Calculated properties

r2SCAN gives a neutral Ag-on-Cu antisite in FeAg2CuO4 in P2/m (32-atom cell) (remark: doubtful) a mean outward displacement of first-shell atoms from the defect site of 0.138 angstrom and a maximum displacement of a host atom from its unrelaxed position of 0.138 angstrom.
r2SCAN gives a neutral Rh-on-Au antisite (4-fold site) in La2RhAu3Zn4 in P-4m2 (30-atom cell) a mean outward displacement of first-shell atoms from the defect site of -0.054 angstrom and a maximum displacement of a host atom from its unrelaxed position of 0.215 angstrom.
r2SCAN predicts that a neutral vacant Ir site (next to 1 Fe, 7 Ir and 4 Ru) in Ir₄FeRu in Pmmm, No. 47 (36-atom cell) has a mean outward displacement of first-shell atoms from the defect site of -0.028 angstrom and a maximum displacement of a host atom from its unrelaxed position of 0.053 angstrom.
r2SCAN predicts that a neutral vacant Zn site in Zn₄Mg in C2/m, No. 12 (30-atom cell) has a mean outward displacement of first-shell atoms from the defect site of -0.049 angstrom and a maximum displacement of a host atom from its unrelaxed position of 0.614 angstrom.
r2SCAN gives a neutral vacant In site (site 1 of 2) in In₄TlI₅ in R-3m, No. 166 (30-atom cell) a mean outward displacement of first-shell atoms from the defect site of 0.073 angstrom and a maximum displacement of a host atom from its unrelaxed position of 0.242 angstrom.
r2SCAN predicts that a neutral vacant Ni site (6-fold site) in CuNi₃La in Imma, No. 74 (30-atom cell) has a mean outward displacement of first-shell atoms from the defect site of -0.053 angstrom and a maximum displacement of a host atom from its unrelaxed position of 0.116 angstrom.
HSE06 gives a neutral vacant S site (site 1 of 2) in Cd₅S₂SeTe₂ in Cm, No. 8 (30-atom cell) a mean outward displacement of first-shell atoms from the defect site of -0.126 angstrom and a maximum displacement of a host atom from its unrelaxed position of 0.654 angstrom.
r2SCAN gives a neutral vacant Cl site in WK₂Cl₄Br₂ in I4/m, No. 87 (36-atom cell) a mean outward displacement of first-shell atoms from the defect site of 0.302 angstrom and a maximum displacement of a host atom from its unrelaxed position of 0.920 angstrom.
r2SCAN+D3(BJ) predicts that neutral antisite S on the Se sublattice (site 1 of 5) in W₃Ta₂S₅Se₅ in Cm, No. 8 (30-atom cell) has a mean outward displacement of first-shell atoms from the defect site of -0.010 angstrom and a maximum displacement of a host atom from its unrelaxed position of 0.048 angstrom.
r2SCAN gives neutral antisite Al on the As sublattice (site 1 of 4) in Al₅InP₂As₄ in P1, No. 1 (24-atom cell) a mean outward displacement of first-shell atoms from the defect site of 0.098 angstrom and a maximum displacement of a host atom from its unrelaxed position of 0.140 angstrom.
r2SCAN predicts that a neutral vacant Pt site (next to 4 Hf and 8 Pt) in Pt₆HfSc in P4/mmm, No. 123 (32-atom cell) has a mean outward displacement of first-shell atoms from the defect site of -0.044 angstrom and a maximum displacement of a host atom from its unrelaxed position of 0.064 angstrom.
r2SCAN+D3(BJ) predicts that a neutral S vacancy in Sb4Te2S in R-3m (28-atom cell) has a mean outward displacement of first-shell atoms from the defect site of -0.083 angstrom and a maximum displacement of a host atom from its unrelaxed position of 0.103 angstrom.
r2SCAN gives a neutral vacant N site (next to 5 Sc and 1 Y) in InSc₄Y₂N₇ in C2/m, No. 12 (42-atom cell) a mean outward displacement of first-shell atoms from the defect site of 0.100 angstrom and a maximum displacement of a host atom from its unrelaxed position of 0.118 angstrom.
PBEsol predicts that a neutral vacant Ga site in GaAu₂Ti in P4/mmm, No. 123 (32-atom cell) has a mean outward displacement of first-shell atoms from the defect site of -0.070 angstrom and a maximum displacement of a host atom from its unrelaxed position of 0.174 angstrom.
r2SCAN predicts that a neutral vacant Nb site in NbTaHf₂C₄ in R-3m, No. 166 (32-atom cell) has a mean outward displacement of first-shell atoms from the defect site of 0.073 angstrom and a maximum displacement of a host atom from its unrelaxed position of 0.075 angstrom.
r2SCAN predicts that a neutral vacant O site (site 1 of 3) in Nb₂Sr₃O₇ in I4/mmm, No. 139 (24-atom cell) has a mean outward displacement of first-shell atoms from the defect site of -0.043 angstrom and a maximum displacement of a host atom from its unrelaxed position of 0.043 angstrom.
r2SCAN+D3(BJ) predicts that a neutral Hf vacancy (site 3 of 4) in Hf4SnS7Se3 in P3m1 (45-atom cell) has a mean outward displacement of first-shell atoms from the defect site of -0.216 angstrom and a maximum displacement of a host atom from its unrelaxed position of 0.899 angstrom.
PBEsol predicts that a neutral vacant Al site (next to 1 Al and 11 Ga) in Al₃Ga₈ in C2/m, No. 12 (44-atom cell) has a mean outward displacement of first-shell atoms from the defect site of -0.086 angstrom and a maximum displacement of a host atom from its unrelaxed position of 0.139 angstrom.
r2SCAN+D3(BJ) predicts that a neutral Se vacancy (site 2 of 2) in Mo3VS6Se2 in Cm (24-atom cell) has a mean outward displacement of first-shell atoms from the defect site of -0.043 angstrom and a maximum displacement of a host atom from its unrelaxed position of 0.051 angstrom.
r2SCAN gives a neutral vacant Zn site (next to 10 Ag) in Zn₃Ag₉La in P-1, No. 2 (26-atom cell) a mean outward displacement of first-shell atoms from the defect site of -0.031 angstrom and a maximum displacement of a host atom from its unrelaxed position of 0.111 angstrom.
r2SCAN predicts that a neutral vacant vanadium site in Ru₂VMg in P4/mmm, No. 123 (32-atom cell) has a mean outward displacement of first-shell atoms from the defect site of -0.038 angstrom and a maximum displacement of a host atom from its unrelaxed position of 0.056 angstrom.
r2SCAN predicts that neutral antisite Y on the Sc sublattice in Zn₆ScY in P4/mmm, No. 123 (32-atom cell) has a mean outward displacement of first-shell atoms from the defect site of 0.094 angstrom and a maximum displacement of a host atom from its unrelaxed position of 0.094 angstrom.
r2SCAN gives a neutral vacant Ag site (6-fold site) in Pb₂Ag₅O₆ in P-31m, No. 162 (26-atom cell) a mean outward displacement of first-shell atoms from the defect site of 0.089 angstrom and a maximum displacement of a host atom from its unrelaxed position of 0.089 angstrom.
r2SCAN predicts that a neutral vacant As site (site 4 of 6) in Al₃InPAs₃ in P3m1, No. 156 (48-atom cell) has a mean outward displacement of first-shell atoms from the defect site of -0.237 angstrom and a maximum displacement of a host atom from its unrelaxed position of 0.315 angstrom.